{"formula": "BaPd₂P₂ (barium palladium phosphide)", "sg": "P4/mmm", "case": "on the lattice of BaPd2As2", "xc": "GGA-PBEsol", "mean density of states in a window of roughly ±0.2 eV centred on EF [states/eV per atom]": 0.278}
{"formula": "SnGeBi₄S₈", "case": "two-dimensional (2D) nanosheet", "xc": "GGA-PBEsol", "me* [mₑ]": 0.15}
{"formula": "Sb2SeTe2", "case": "sheet, +0.5% biaxial strain in its plane", "xc": "SevenNet-l3i5 (machine-learned potential)", "lowest zone-center optical phonon frequency (negative if imaginary) [cm⁻¹]": 31.41}
{"formula": "Ru₁₁Mo intermetallic", "sg": "Pmm2", "case": "+3% uniaxial strain along [100], other dimensions held", "xc": "MS2", "calculated E_gap [eV]": 0.00}
{"formula": "Hf₃C₂ (hafnium carbide)", "sg": "P6₃/mmc", "xc": "GGA-PBE", "E_f [eV atom⁻¹]": -0.76}
{"formula": "Pb₆O (lead oxide)", "sg": "P3̄1c", "xc": "TPSS", "mean density of states in a window of roughly ±0.4 eV centred on EF [states/eV per atom]": 0.453}
{"formula": "WMoO6", "sg": "P4cc", "xc": "DFT-LDA", "remark": "doubtful: it includes the strain energy of another functional's geometry", "E_f [eV atom⁻¹]": -2.38}
{"formula": "LiMg₁₄SbO₁₆", "sg": "P4/mmm", "case": "+0.75% biaxial strain in the (110) plane", "xc": "GGA-PBEsol", "strain perpendicular to the (110) plane [%]": -0.371}
{"formula": "Ta₃NbO₁₀ (tantalum niobium oxide)", "sg": "Amm2", "case": "+1.5% uniaxial strain along [100]", "xc": "GGA-PBEsol", "me* [mₑ]": 0.81}
{"formula": "CoNi₂Si (cobalt nickel silicide)", "sg": "Fm3̄m", "xc": "GGA-PBEsol", "E_f [eV atom⁻¹]": -0.28}
{"formula": "HfZrTe₂Se₂", "case": "two-dimensional (2D) nanosheet, -0.8% biaxial strain in its plane", "xc": "PW91", "remark": "doubtful", "work function φ [eV]": 4.93}
{"formula": "La₂LuTaO₇ (lanthanum lutetium tantalum oxide)", "sg": "Cmmm", "xc": "r²SCAN", "E_f [eV atom⁻¹]": -3.59}